Computed values

BiCd2Cl7 (P2_1) by HSE06+D3 => average volume per atom 30 Å^3/atom
Be19B2C9 (P6_3mc) by PBEsol => average volume per atom 7 Å^3/atom
Na3Mg3Hf6Ta2N14 (R3) by PBEsol => average volume per atom 11 Å^3/atom
Co3IrO6 (Ia-3) by r2SCAN => average volume per atom 10 Å^3/atom
Tc2Ag2Zn (P-3m1), spin-paired calculation by r2SCAN => average volume per atom 15 Å^3/atom
Mn4PbAs2 (R-3m) by r2SCAN => average volume per atom 20 Å^3/atom
Cr2SiBi (P4/nmm) by r2SCAN+rVV10 => average volume per atom 18 Å^3/atom
Ag2CuSbO4 (P2/c) by r2SCAN+rVV10 => average volume per atom 13 Å^3/atom
RbFe5Ti5F36 (P2/m) by r2SCAN+U => average volume per atom 20 Å^3/atom
SrMn2Co2Ga2Ge2 (P4mm) by r2SCAN => average volume per atom 16 Å^3/atom
Sr4CoFeN4 (P2_1/m) by r2SCAN => average volume per atom 18 Å^3/atom
InThMo2N5 (R3) by r2SCAN+rVV10 => average volume per atom 13 Å^3/atom
Eu2LuS3 (P-3m1) by r2SCAN => average volume per atom 23 Å^3/atom
GaAl2MoTe6 (P2/c) by r2SCAN+rVV10 => average volume per atom 27 Å^3/atom
CoGaTaS5 (C2/m) by r2SCAN+rVV10 => average volume per atom 18 Å^3/atom
ZnSeF6 (R-3) by r2SCAN+rVV10 => average volume per atom 14 Å^3/atom
BaTi2O4 (Amm2) by r2SCAN+U => average volume per atom 13 Å^3/atom
Pd2HfO5 (Pm) by r2SCAN => average volume per atom 12 Å^3/atom
Mn2Ni3Si3 (Pnma), spin-paired calculation by r2SCAN => average volume per atom 11 Å^3/atom
AgBi2SbO6 (Pbcn) by r2SCAN+rVV10 => average volume per atom 15 Å^3/atom
SnMo2Se5 (P63mc) by r2SCAN+rVV10 => average volume per atom 24 Å^3/atom
Ti5C2S (P2_1/c) by r2SCAN => average volume per atom 13 Å^3/atom
Zr2WN4 (Cm) by r2SCAN => average volume per atom 13 Å^3/atom
LiNbO3-type lead nickelate by HSE06 => average volume per atom 12 Å^3/atom